First-principles data

Crystal, Symmetry, System, Theory, Remark, Surface energy γ [J/m^2]
cobalt monosilicide (CoSi), #62, "(100)-oriented surface, 5.3 Å thin film", r²SCAN+rVV10, -, 2.94
Ba2SrCa, #216, "(110)-oriented surface, 16.6 Å thin film", r²SCAN+SOC, -, 0.38
Ba2SeH2, #164, "(10-11)-oriented surface, 10.4 Å thin film", PET-OMat-S (machine-learned potential), -, 0.57
W5As4, #87, "(110)-oriented surface, 20.3 Å thin film", rVV10, doubtful: it includes the strain energy of another functional's geometry, 1.14
Ta2Al, I41/amd, "(001) surface, 6.5 Å film", MACE-MPA-0 (machine-learned potential), -, 1.69
MgNb2Rh3, #123, "(110)-oriented surface, 4.1 Å thin film", HSE06, doubtful: it includes the strain energy of another functional's geometry, 1.94
Ag2SbF8, #12, "(001)-oriented surface, 8.8 Å thin film", r²SCAN, -, 0.22
TiSn2, #70, "(010)-oriented surface, 4.8 Å thin film", GAM, doubtful: it includes the strain energy of another functional's geometry, 0.89
SrYAu2Zn2, #164, "(11-20)-oriented surface, 4.5 Å thin film", PBEsol, -, 1.10
Ga2AlAsSe3, Cm, "(010) surface, 7.7 Å film", PET-OMAD-S (machine-learned potential), "doubtful: the cells may differ in a second way, such as a distortion that only some of them made, so their differences needn't come from the stated change", 0.39
BiPO4, Cmcm, "(100) surface, 10.5 Å film", r²SCAN+D3(BJ)-ATM, -, 0.61
Sc4ZrAg, #123, "(101)-oriented surface, 9.3 Å thin film", HSE06, doubtful: it includes the strain energy of another functional's geometry, 1.42